Compound; Symmetry; Case; Functional; Remark; Result
clean Ru(0001) surface versus an a-HfO₂ surface with 6.7 OH groups per nm²; -; "initial uptake of tetrakis(tert-butoxo)hafnium after the inhibitor acetylacetone (enol) (100 Pa; a layer with a one-molecule gap in each cell wherever it stays), partial pressure of the precursor: 10 Pa"; transition-state theory on r²SCAN+rVV10 (no better than guessing on published processes); "this method missed its lab check on sticking probabilities; first steps on ideal surfaces, not a film's selectivity; one patch of a glass that a learned potential made; this approach missed its lab check on selectivity; uptake on HfO2 is rough; uptake on Ru(0001) may be too high"; "log10 of the uptake rate on Ru(0001) over that on HfO2 (250 °C) 18.8; log10 of the uptake rate on Ru(0001) over that on HfO2 (350 °C) 16.2"
Ir/α-Al₂O₃(0001) (single adatom, clean surface); -; -; PBEsol; the same calculation in r2SCAN+rVV10 missed its lab check on metal adatoms; adsorption energy from the free atom (negative if bound) -2.521 eV
cyclo-C(CH₂CH₃)(O)CHCHCHCH_ads at the Rh(111) surface; -; -; RPBE//rev-vdW-DF2; the same calculation in rev-vdW-DF2 missed its lab check; formation energy (against CH4(g), H2O(g) and H2(g)) 8.67 eV
amorphous In-Ga-Zn oxide (In:Ga:Zn = 2:1:2); -; "Zn atom (bonded to 3 O and 1 H; to 4 O without the defect; 1.74 Å from the defect) at an O vacancy holding one H (charge -1; as H on metal; the missing O was bonded to 1 In, 1 Ga and 2 Zn; nearest metals Ga at 1.5 Å, In at 1.9 Å, Zn at 2.2 Å, In at 3.0 Å and In at 3.6 Å)"; r²SCAN; "not checked against measurements; a learned potential made the glass; metals trap two of the electrons, and in HSE06 such forms are almost never as stable as charge +1; without the cell's charged background, about 0.2 eV higher per unit of positive charge; with the core hole its sign may differ"; "initial-state Zn 1s binding-energy shift (relative to its element's mean in the defect-free film) 0.68 eV; initial-state Zn 1s binding-energy shift (relative to the same atom without the defect) 0.65 eV"
diamond (carbon); -; La on a lattice site (LaC), q = -1, n_def = 1 × 10²⁰ cm⁻³, no scattering by free carriers; HSE06 (partly with r²SCAN force constants) + T-matrix and Boltzmann transport; "the same calculation in r2SCAN missed its lab check on dopants that give free carriers; from a small supercell, whose images affect the defect strongly"; "mean phonon-defect scattering rate (4 THz) 720 ns⁻¹; mean phonon-defect scattering rate (6 THz) 64 ns⁻¹; mean phonon-defect scattering rate (8 THz) 43 ns⁻¹; mean phonon-defect scattering rate (12 THz) 70 ns⁻¹; mean phonon-defect scattering rate (16 THz) 140 ns⁻¹; mean phonon-defect scattering rate (24 THz) 160 ns⁻¹"
T-phase (P4mm) PbTiO₃ (001) layer between two grounded Pt (001) contacts; -; 17 cation planes thick, ending in PbO, at -2% biaxial strain, fcc Pt strained to fit the film, abrupt single-domain model, at the interface that the polarization points toward; r²SCAN+rVV10; not checked against measurements; "distance from the film's outermost cations to the electrode's first plane 2.70 Å; buckling of the electrode's first plane 0.12 Å; Bader charge of the nearer half of the electrode -2.42 e/nm²; mean Bader charge of the film's outermost O -1.16 e; greatest height of the film's O beyond its outermost cations -0.61 Å"
atomic O on the Al-terminated θ-CuAl2(001) surface; -; most favorable site of the most weakly adsorbed atom at a surface coverage of 9.6 O atoms per nm² (7 per supercell), the rest left on the surface; rev-vdW-DF2; the layer reconstructs the surface, and other reconstructions may be lower; "height of O above the clean surface's top atoms 1.30 Å; distance from O to the nearest Al 1.80 Å; distance from O to the nearest other O of the layer 2.41 Å; Bader charge of O -1.66 e"
the gas-phase reaction Bi(vinyl)3 → Bi(vinyl)2 + vinyl; -; -; a collision-limit estimate on PBE0-D3(BJ); not checked against measurements; "log10 of an upper bound on the high-pressure rate constant in s⁻¹ (200 °C) -5.6; log10 of an upper bound on the high-pressure rate constant in s⁻¹ (300 °C) -1.2; log10 of an upper bound on the high-pressure rate constant in s⁻¹ (400 °C) 1.8"
reaction Ir(C2H4)2(Cp)* → Ir(cyclo[CCHCHCHCH])(C2H4)2* + H* on Al/Ir-terminated IrAl(110); -; -; optB88-vdW//rev-vdW-DF2; the same calculation in rev-vdW-DF2 missed its lab check; "activation barrier from the adsorbed reactant 0.16 eV; energy of the transition state relative to the gas-phase reactant -0.55 eV"
α-quartz silica; -; As–vacancy defect pair (AsSi–VO), minimum-energy configuration at every charge state; HSE06; not checked against measurements; "relaxation volume (charge -1, Fermi level at the valence band top) 5.1 Å³; relaxation volume (charge -1, Fermi level at the conduction band bottom) -11.7 Å³; slope of the formation energy with tensile biaxial strain in the (001) plane (charge -1, Fermi level at the valence band top) -15 meV/%; slope of the formation energy with tensile strain under uniaxial stress along [100] (charge -1, Fermi level at the valence band top, minimum over orientations) -41 meV/%; slope of the formation energy with tensile strain under uniaxial stress along [100] (charge -1, Fermi level at the valence band top, maximum over orientations) 25 meV/%"
gas-phase reaction Si2H6 → SiH4 + SiH2; -; -; PBE0-D3(BJ)//ωB97M-V; "the same calculation in ωB97M-V missed its lab check on main-group barriers; the saddle lies below the separated products"; activation enthalpy at 298 K (one step) 172.1 kJ/mol
dissociative electron attachment to gas-phase Si(O)H₂ yielding SiH₂⁻ + O; -; -; r²SCAN-D4//ωB97X-D3(BJ); not checked against measurements; thermochemical threshold energy at 0 K 5.06 eV
Si dangling bond (backed by three O) with added SH near the interface of SiO2 on the polar faces of 4H-SiC; -; 4.6 Å into the amorphous SiO₂ from interface 1, the Si face (0001) of 4H-SiC against SiO₂; r²SCAN; "one site in one model; the site was built around H, so may be tight; a lower structure may be missing; not checked against measurements"; "binding energy (positive if bound) relative to a free SH radical (charge 0 before and after) 3.78 eV; binding energy (positive if bound) relative to a free SH radical (Fermi level at the VBM of 4H-SiC) 2.29 eV; binding energy (positive if bound) relative to a free SH radical (Fermi level at mid-gap of 4H-SiC) 3.59 eV; binding energy (positive if bound) relative to a free SH radical (Fermi level at the CBM of 4H-SiC) 3.78 eV"
self-trapped holes (a peroxide at charge +2) in amorphous In-Ga oxide (In:Ga = 2:1); -; on atoms within a few Å of an O site at the top of the valence band, originally bonded to Ga at 1.88 Å, In at 2.09 Å, In at 2.55 Å, Fermi level at the conduction band minimum, against the perfect film; HISS; "a learned potential made the glass; not checked against measurements, and a related check on crystals missed; one site in one model"; formation energy (charge +2) 3.19 eV
hexagonal La₂O₃(0001) hydroxylated to 10.0 OH groups per nm²; -; "band of the bend of OH bonded to three La (the 2nd highest in wavenumber of 6 such; one mode per cell), A_cell = 1.2 nm²"; rev-vdW-DF2; "such values missed their lab check in r2SCAN+rVV10; one of several forms of this termination"; harmonic wavenumber 901 cm-1
Sc3OsC4; C2/m; r2SCAN structure, axes b < c < a; HSE06 + Boltzmann transport with a constant mean free path; not checked against measurements; "transverse orbital magnetoresistance Δρ/ρ (averaged over three axes, with field times mean free path at 100 T nm) 1.9 %; transverse orbital magnetoresistance Δρ/ρ (averaged over three axes, with field times mean free path at 1000 T nm) 52 %; longitudinal orbital magnetoresistance Δρ/ρ (averaged over three axes, with field times mean free path at 100 T nm) 1.1 %; longitudinal orbital magnetoresistance Δρ/ρ (averaged over three axes, with field times mean free path at 1000 T nm) 20 %"